Formula & Case & Functional & CN_eff(Ce) & Average bond length of Ce [Å] & CN_eff(Zr) & Average bond length of Zr [Å] & CN_eff(O) & Average bond length of O [Å] \\
\hline
Ce-doped monoclinic ZrO2 (P21/c) with 6.25% of cation sites substituted & clamped to the polar phase's (111) plane at -3% biaxial strain, in its own lowest orientation, one quasi-random Zr30Ce2O64 cell & r²SCAN+rVV10 & 6.5 & 2.239 & 6.6 & 2.128 & 3.3 & 2.133 \\
Ce-doped monoclinic ZrO2 (P21/c) with 12.5% of cation sites substituted & clamped to the polar phase's (001) plane at +2% biaxial strain, in its own lowest orientation, one quasi-random Zr28Ce4O64 cell & r²SCAN+rVV10 & 6.6 & 2.258 & 6.6 & 2.145 & 3.4 & 2.159 \\